{"formula": "methylated amorphous SiO2 (a model of SiOCH), with 2.8 Si-CH3 and 1.4 OH per nm²", "case": "inhibitor layer of methanesulfonic acid (bound by MeSO3H + OH* → CH3SO3* + H2O), 1.45 nm² cell", "xc": "r2SCAN+rVV10", "remark": "this method missed its lab check on layers' densities and losses; another form might fill its gaps; one patch of a glass that a learned potential made; the slab may have a lower form", "incremental reaction energy per molecule from 0 to 0.7 molecules per nm² [eV]": -0.25, "incremental reaction energy per molecule from 0.7 to 1.4 molecules per nm² [eV]": 0.91}
{"formula": "(2×1)-O/Mo(110) with 1/2 ML of O at 3-fold sites", "case": "inhibitor layer of (dimethylamino)trimethylsilane (bound by SiMe3(NMe2) → SiC3H9* + C2H6N*), cell footprint 1.82 nm²", "xc": "r2SCAN+rVV10", "remark": "this method missed its lab check on layers' densities and losses; sensitive to the site", "incremental reaction energy per molecule from 0 to 0.6 molecules per nm² [eV]": -2.20, "incremental reaction energy per molecule from 0.6 to 1.1 molecules per nm² [eV]": -2.14, "incremental reaction energy per molecule from 1.1 to 1.7 molecules per nm² [eV]": -0.64}
{"formula": "bare ruthenium(0001)", "case": "inhibitor layer of (dimethylamino)dimethyl(3,3,3-trifluoropropyl)silane (bound by SiMe2(C2H4CF3)(NMe2) → SiC7H15NF3* + ½ H2), cell footprint 1.57 nm²", "xc": "optB88-vdW//r2SCAN+rVV10", "remark": "r2SCAN+rVV10 missed its lab check on layers' densities and losses", "incremental reaction energy per molecule from 0 to 0.6 molecules per nm² [eV]": -1.37, "incremental reaction energy per molecule from 0.6 to 1.3 molecules per nm² [eV]": -1.15, "incremental reaction energy per molecule from 1.3 to 1.9 molecules per nm² [eV]": -1.00, "incremental reaction energy per molecule from 1.9 to 2.5 molecules per nm² [eV]": -0.09}
{"formula": "hydroxylated α-Al2O3(0001), with 15.3 bridging OH per nm²", "case": "ordered monolayer of the aminosilane C16H21NSi (O-H* + R-SiMe2(NMe2) → O-SiMe2R* + HNMe2, R = biphenyl-4-yl)", "xc": "BEEF-vdW on rev-vdW-DF2 geometries", "remark": "not checked against measurements; a small difference, which magnifies errors", "grafting energy per additional molecule between grafting densities of 2.04 and 2.56 nm⁻² (negative = favourable) [eV]": 1.1}
{"formula": "amorphous HfO2 with 6.7×10¹⁴ OH/cm²", "case": "inhibitor layer of benzaldehyde (bound by benzaldehyde → benzaldehyde*), cell footprint 1.19 nm²", "xc": "optB88-vdW//r2SCAN+rVV10", "remark": "r2SCAN+rVV10 missed its lab check on layers' densities and losses; one more molecule would fit; one patch of a glass that a learned potential made; this layer may not form", "incremental reaction energy per molecule from 0 to 0.8 molecules per nm² [eV]": -1.38, "incremental reaction energy per molecule from 0.8 to 1.7 molecules per nm² [eV]": -0.89}
{"formula": "bare Cu(100)", "case": "ordered monolayer of the carboxylic acid C12H24O2 (R-COOH → RCOO* + ½ H2, R = undecyl)", "xc": "optB88-vdW on rev-vdW-DF2 geometries", "remark": "not checked against measurements; a small difference, which magnifies errors", "grafting energy per additional molecule between grafting densities of 3.94 and 4.51 nm⁻² (negative = favourable) [eV]": -2.2, "grafting energy per additional molecule between grafting densities of 4.51 and 5.26 nm⁻² (negative = favourable) [eV]": -2.5}
{"formula": "(110) face of bare tungsten", "case": "ordered monolayer of the amine C18H39N (R-NH2 → RNH2*, R = octadecyl)", "xc": "rev-vdW-DF2", "remark": "not checked against measurements; a small difference, which magnifies errors", "grafting energy per additional molecule between grafting densities of 3.54 and 4.04 nm⁻² (negative = favourable) [eV]": -1.9, "grafting energy per additional molecule between grafting densities of 4.04 and 4.72 nm⁻² (negative = favourable) [eV]": -2.4}
{"formula": "pristine (100) surface of TiN", "case": "inhibitor layer of butylsilane (bound by SiH3(nBu) → SiC4H11* + ½ H2), cell footprint 1.78 nm²", "xc": "rev-vdW-DF2//r2SCAN+rVV10", "remark": "r2SCAN+rVV10 missed its lab check on layers' densities and losses; its electronic state is in doubt", "incremental reaction energy per molecule from 2.2 to 3.4 molecules per nm² [eV]": -0.15, "incremental reaction energy per molecule from 3.4 to 3.9 molecules per nm² [eV]": -0.24, "incremental reaction energy per molecule from 3.9 to 4.5 molecules per nm² [eV]": -0.13, "incremental reaction energy per molecule from 4.5 to 5 molecules per nm² [eV]": -0.43}
{"formula": "Cu2O(100) with 5.6 bridging OH per nm² (a model of copper's native oxide)", "case": "inhibitor layer of butylphosphonic acid (bound by BuPO3H2 + OH* → PC4H10O3* + H2O), 1.43 nm² cell", "xc": "optB88-vdW//r2SCAN+rVV10", "remark": "r2SCAN+rVV10 missed its lab check on layers' densities and losses", "incremental reaction energy per molecule from 0 to 0.7 molecules per nm² [eV]": -0.97, "incremental reaction energy per molecule from 0.7 to 1.4 molecules per nm² [eV]": -1.55, "incremental reaction energy per molecule from 1.4 to 2.1 molecules per nm² [eV]": -1.13, "incremental reaction energy per molecule from 2.1 to 2.8 molecules per nm² [eV]": -1.56, "incremental reaction energy per molecule from 2.8 to 3.5 molecules per nm² [eV]": -1.49, "incremental reaction energy per molecule from 3.5 to 4.2 molecules per nm² [eV]": -1.48}